DFT results

F absorbed interstitially beneath the N-terminated (10$\bar{1}$1) surface of ε-phase TaN (F adlayer at 9.5 at./nm² (8 at./cell), most weakly held atom buried at its energetically preferred site no more than 2.15 Å down, rest of the layer still on the surface) was studied in r2SCAN+rVV10 on rescaled rev-vdW-DF2 geometries (remark: the same calculation in rev-vdW-DF2 missed its lab check on pure metals; metastable, as a structure with another adatom moved lies lower), where its relative energy vs. surface F equals 3.00 eV. Within rev-vdW-DF2, subsurface F_i beneath Al/Ir-terminated IrAl(110) (F coverage 5.9 atoms/nm² (3 per cell), most weakly bound atom at its most stable site 2.15–4.3 Å below the surface, the rest staying adsorbed) (remark: this method missed its lab check on pure metals; a whole plane shifted sideways, so it may depend on the slab's size; metastable, as a structure with a displaced host atom lies over 1 eV lower) is found to have a relative energy vs. surface F of 5.09 eV.